First-principles data

Ni9Be3Si4 (Pm-3m); r²SCAN; incompressibility: 223 GPa
CsSc3RuRhSn (I4/mmm); r²SCAN; incompressibility: 34 GPa
Zr4Mn3Fe3Ni2 (P63/mmc); r²SCAN; incompressibility: 118 GPa
PbCeGe2O8 (I-4); r²SCAN; incompressibility: 161 GPa
ordered PtIn0.5Ga0.5 (P21/m); r²SCAN; incompressibility: 134 GPa
ordered Mg0.6Cd0.4BeTe2 (P1); r²SCAN+rVV10; incompressibility: 49 GPa
CsTa9GaTe4 (P4/mmm); r²SCAN; incompressibility: 58 GPa
IrPd2Al2Pb (I4/mmm); r²SCAN; incompressibility: 77 GPa
PbTi2O6 (C2/m); r²SCAN+rVV10; incompressibility: 163 GPa
ordered WTe0.5S1.5 (P63/mmc); r²SCAN+rVV10; incompressibility: 51 GPa
Ti6Mo2N9 (Immm); r²SCAN; incompressibility: 275 GPa
Nb9C6Sb2 (Cm); r²SCAN; incompressibility: 185 GPa
IrPd4Cu9Ga2 (Cmmm); r²SCAN; incompressibility: 175 GPa
Ru13Ir14 (Fm-3m); r²SCAN; incompressibility: 357 GPa
LiVSi2N4 (P63/mmc); r²SCAN+rVV10; incompressibility: 187 GPa
Hf4In2C3Bi2 (P-3m1); r²SCAN+rVV10; incompressibility: 74 GPa
C4H (P-3m1); r²SCAN+rVV10; incompressibility: 146 GPa
LiAu14Zn10In3 (R3); r²SCAN; incompressibility: 107 GPa
MgB12 (Fm-3m); r²SCAN+rVV10; incompressibility: 210 GPa
ordered NiSb0.5As0.5 (Pmmn); r²SCAN; incompressibility: 134 GPa
Ti29N35 (I4/m); r²SCAN; incompressibility: 255 GPa
Y5CuTe4 (I4/m); r²SCAN+rVV10; incompressibility: 62 GPa
La2Bi4O9 (C2); r²SCAN+rVV10; incompressibility: 87 GPa
CaYAlO4 (I4mm); r²SCAN; incompressibility: 180 GPa
RaNbO3 (Pm-3m); r²SCAN+rVV10; incompressibility: 186 GPa
Be4CdPo4Te (I-4); r²SCAN; incompressibility: 48 GPa
LiBiO3 (Pccn); r²SCAN; incompressibility: 99 GPa
ZrAl2 (Fd-3m); r²SCAN; incompressibility: 122 GPa
La2Ir2O7 (Imma); r²SCAN; incompressibility: 193 GPa
Sr7Ru2O12 (Pbam); PBEsol; incompressibility: 101 GPa
Li4CdIn2GeTe2S6 (P2); r²SCAN; incompressibility: 39 GPa
Sc2Ti6N7 (P4332); r²SCAN; incompressibility: 231 GPa